{"compound": "α-cristobalite SiO2(101) slab bearing 4.9 single silanols (≡Si-OH) per square nanometer of surface", "system": "band of the rock of CH2 bonded to C and Si (the lower in wavenumber of 2 such; one mode per cell) at the reacting site after the step O-H* + Si(nPr)(OMe)3 → O-Si(nPr)(OMe)2* + MeOH, 1.6 nm² supercell", "method": "r2SCAN+rVV10", "remark": "such values missed their lab check in r2SCAN+rVV10; the product may have lower forms", "harmonic wavenumber [cm-1]": 711}
{"compound": "Si(001)-2×1 with all other surface sites capped by H", "system": "band of the Si-Si stretch of SiH3 bonded to Si (mixed with the motion of the slab's own bonds; 2 modes per cell) at the reacting site after the step Si2H6(g) → SiH3* + SiH3* (at the two atoms of one dimer (bare Si and bare Si)), 2.4 nm² supercell", "method": "rev-vdW-DF2", "remark": "the product may have lower forms", "harmonic wavenumber (intensity-weighted mean) [cm-1]": 449}